Simulation summary

the ML ZrS2/Pt3Sn(111) interface was studied in r²SCAN+rVV10, where its work of adhesion W_adh for rigid separation equals 1.046 J/m2, its vertical distance between the monolayer and the surface equals 2.416 Å, its work function Φ of the contact equals 5.214 eV and its change in vacuum level upon adsorption of the 2D material equals 0.068 eV. Within r2SCAN, RuTi deposited on ZrO2 (remark: a learned potential made the glass; this method failed a lab check: effective work function on HfO₂) is found to have a Φm,eff of 3.886 eV. Within r²SCAN+rVV10, Pm-3m PrCd(110) on P-3m1 BaMg2P2(0001) (remark: this method failed a lab check: work of separation) is found to have a work of interfacial separation of 1.30 J/m2. FeAs2(010) [Pnnm]/RbTbSe2(10-14) [R-3m] was studied in r²SCAN+rVV10 with HSE06 band edges (remark: 4f levels left out), where its valence band step from RbTbSe2 to FeAs2 equals 0.24 eV and its conduction band step from RbTbSe2 to FeAs2 equals -0.97 eV. a Sc3Si5/Si(100) Schottky contact, with As segregated at the interface was studied in r2SCAN, where its specific interfacial energy equals 0.73 J/m2. Mo(110) on B2O3(01−11) (trigonal boria structure) was studied in r²SCAN+rVV10 with HSE06 band edges, where its Ec − EF at the interface equals 3.26 eV. Within r²SCAN+rVV10, an YNbO4(010) [C2/c]/TiS2(0001) [P-3m1] stack is found to have a work of interfacial separation of 0.26 J/m2, a shortest interatomic distance across the interface of 2.89 Å and a dipole potential step across the interface of -0.04 eV. Within HSE06, interfacial P-site Bi in the In0.5Al0.5P/In0.5Ga0.5P(001) heterostructure (1.55×10¹⁴ per cm²) is found to have an interfacial segregation energy relative to bulk In0.5Ga0.5P of 0.00 eV, an interfacial segregation energy relative to bulk In0.5Al0.5P of -0.19 eV, a partitioning energy (bulk In0.5Al0.5P minus bulk In0.5Ga0.5P) of 0.20 eV and a change in the band offsets of In0.5Al0.5P relative to In0.5Ga0.5P of 0.00 eV.